DFT results

Ba3SrTa2O9 (P63/m), neutral Ta vacancy, 30-atom cell; r²SCAN (remark: doubtful: the cell, or its vacuum, may be too small for this result); mean outward NN displacement Δr around the defect 0.434 Å; greatest distance moved by any host atom 1.002 Å
Mg7Sc7P2Se12 (P1), far pair; HSE (remark: doubtful: it includes the strain energy of another functional's geometry); pairwise interaction energy ΔE_int (positive = repulsive) 0.054 eV
intermetallic SrScPt2Zn (I-4m2); r²SCAN; lattice constant a 4.212 Å; unit cell dimension c 11.94 Å; ρ_calc 9.217 g/cm^3; mean distance to the closest neighbouring atom 2.787 Å; shortest interatomic distance d_min 2.667 Å
cadmium tin telluride (CdSn3Te4) (P4/mmm), (110) facet, 9.3 Å film; r²SCAN; specific surface energy 0.24 J m-2
InGa3AsSb3 (Pmm2), V_{Ga}^{×} (site 2 of 3), 32-atom cell; HSE; theoretical HOMO-LUMO gap 0.000 eV
CeH2P2O6 (P-3m1), freestanding sheet, 1 layer; LDA; IP 6.92 eV
titanium tungsten silicide (TiWSi) (Pnma), (001) facet, 8.0 Å film; PBEsol+DMFT; theoretical bandgap 0.00 eV
intermetallic Ag2CuAl2 (R3m), Ni_{Cu}, 1 in 7; HSE (remark: doubtful: it includes the strain energy of another functional's geometry); substitutional energy -0.18 eV
intermetallic W2Mo2Co (Cm); EAM (force field); cell volume per atom 15.3 Å³ per atom
silver chloride (R3m), S_{Cl} (site 2 of 4), 1 in 16; r²SCAN; lattice constant a 4.103 Å; unit cell dimension c 42.35 Å; average nearest-neighbor distance at the 4-coordinate dopant site 2.394 Å; change in average atomic volume -4.159 %
RbIO2F2 (Pca21), neutral O vacancy (2-fold site), 24-atom cell, from the pure elements; HSE; defect formation energy 1.30 eV
hafnium tantalum carbide (HfTa5C6) (P-3m1), V_{Hf}^{×}, 48-atom cell; GGA-PBEsol; density of states within about 0.4 eV of the Fermi energy 0.290 states/eV per atom
Ag4ZnCdSi2S4Se4 (P1); MACE-MPA-0 (machine-learned potential); polycrystalline transverse sound velocity 1.761 km/s; Debye temperature from elastic constants 204.6 K
Ga2AlAs3 (C2), (100) surface, 12.0 Å film; HSE; CBM depth below vacuum 3.90 eV
In3Ga2P3Sb2 (Cm), Hg_{Ga} (next to 2 P and 2 Sb), 1 in 6; r²SCAN; theoretical HOMO-LUMO gap 0.000 eV
tantalum vanadium boride (Ta3VB4) (Cm); r²SCAN; ρ_calc 12.29 g/cm^3; mean distance to the closest neighbouring atom 2.105 Å; lattice constant a 6.469 Å; cell parameter along the b axis 6.222 Å; unit cell dimension c 4.574 Å; lattice angle β of the conventional cell 110.7 degrees
molybdenum cobalt gallium sulfide (Mo4CoGaS8) (F-43m); GGA-PBEsol; density of states within about 0.4 eV of the Fermi energy 0.497 states/eV per atom; spin polarization near the Fermi level -18.91 %; maximum atom-resolved spin moment 0.646 μB
tantalum vanadium iron phosphide (TaV3Fe4P4) (Pm); GGA-PBEsol; cell volume per atom 11.5 Å³ per atom
scandium iron rhodium boride (Sc2FeRh5B2) (P4/mbm), Cu_{Rh} (14-fold site), 1 in 20; r²SCAN; density of states within about 0.4 eV of the Fermi energy 0.370 states/eV per atom; spin polarization near the Fermi level -21.24 %; net spin magnetic moment per cell 17.09 μB; maximum atom-resolved spin moment 3.392 μB
palladium zinc boride (Pd6Zn2B), (111) slab, about 9 Å thick (on the ordered crystal's own axes), with Rh for the outermost Pd; r²SCAN; density of states within about 0.2 eV of the Fermi energy 0.897 states/eV per atom
Ga7P3As3Sb (R3m), Al substituting for Ga (site 5 of 7), 1 in 21; GGA-PBEsol (remark: doubtful: it relaxed to a cell whose proportions differ from the given one's by over 8%); theoretical HOMO-LUMO gap 0.000 eV
ordered Pt3Ge1.5Si0.5 (C2/m), Pt_{Ge}^{×} (8-fold site), 30-atom cell; r²SCAN; mean outward NN displacement Δr around the defect 0.065 Å; greatest distance moved by any host atom 0.095 Å
intermetallic Ta5Mn4Fe (P4/mmm), (110) facet, 8.6 Å film; r²SCAN (remark: doubtful); specific surface energy 2.88 J m-2
intermetallic SrMgLaIn, (110) slab, about 14 Å thick, with Pb for the outermost In; GGA-PBEsol; density of states within about 0.2 eV of the Fermi energy 0.855 states/eV per atom